Simulation summary

amorphous InGaZnO4 (cooled at 3 K/ps), Zn atom (bonded to 4 O; 2.53 Å from the defect) at interstitial H (charge -1; as a hydroxyl; nearest metals Ga at 2.4 Å, Ga at 2.5 Å, Zn at 2.5 Å, Ga at 2.8 Å and In at 2.8 Å) by HSE06 on r2SCAN geometries (remark: such values missed their lab check; a learned potential made the glass; the structure isn't a minimum in HSE06; metals trap two of the electrons, and in HSE06 such forms are almost never as stable as charge +1; includes a lasting rearrangement of the glass; the sign means little, as η is near 1) → zinc-67 quadrupolar coupling C_Q -24.5 MHz
Nb on Mo's site in free-standing monolayer MoSi2N4 by HSE06 hybrid DFT (remark: not checked against measurements) → E_f (q = 0) relative to bcc Nb and bcc Mo -0.26 eV
(OH + H)/Si(100)-(2×1) (one pair per dimer, all OH on one side of the row), surface Si atom (bonded to H and 2 Si, and to C of the adsorbate; 1.4 Å below the adsorbate-free surface's top heavy atom) beside reacted CO (inserted into a surface Si-Si bond), adsorbed at an areal density of 0.85/nm² by r2SCAN+rVV10 (remark: other products may be lower) → Si–H bond length 1.49 angstrom, Si–Si bond length 2.35 angstrom, r(Si_surf–C_ads) 1.94 angstrom
ferroelectric LiNbO3, Mo interstitial defect by r2SCAN meta-GGA (remark: the spin is unsure; a lower state may be missing; the guest may have taken a host atom's site) → number of singly occupied orbitals in the +6 charge state 0.0, number of singly occupied orbitals in the +5 charge state 1, number of singly occupied orbitals in the +4 charge state 2, number of singly occupied orbitals in the +3 charge state 3, m_loc(Mo), q = +5, PAW-sphere projection 0.79 Bohr magnetons, m_loc(Mo), q = +4, PAW-sphere projection 1.56 Bohr magnetons